Q: What does r²SCAN+rVV10 give for a W atom (in C5O5W; bonded to 5 C, and to O of the surface) of the adsorbed product of the step W(CO)6 → W(CO)5* + CO on (101) surface of α-cristobalite SiO<sub>2</sub> with a single-silanol density of 4.9 nm⁻² (coverage 0.61 per nm²) (remark: the product may have lower forms)?
A: The shortest bond length W-C is 1.96 Å, the longest bond length W-C is 2.05 Å, the bond length W-O (to the surface) is 2.31 Å and the height above the adsorbate-free surface's top heavy atom is 2.1 Å.